Calculated properties

crystal  symmetry  system  method  adsorption energy of CO by HSE06 [eV]
SbAsSe3  Pnma  (001) surface  the study of adsorption in HSE06 (starting from r2SCAN+rVV10's structures)  -0.02